DFT results

Q: What does r²SCAN give for Ta3WC4 [P2/m] (remark: doubtful: it includes the strain energy of another functional's geometry)?
A: The relative energy vs. C2/c ordering is 3.011 meV/atom.

Q: What does PBE give for triclinic AuLiS2 [P-1, no. 2] (P-1 order with 64% unlike pairs)?
A: The relative energy vs. C2/c ordering is -3.294 meV/atom.

Q: What does r²SCAN give for monoclinic CrHf2N3 [C2/m, no. 12] (Immm order) (remark: doubtful: it includes the strain energy of another functional's geometry)?
A: The relative energy vs. C2/c ordering is -20.39 meV/atom.

Q: What does PET-OMat-S (machine-learned potential) give for monoclinic Pb3Se2Te [C2/m, no. 12] (Immm order)?
A: The relative energy vs. C2/c ordering is 1.252 meV/atom.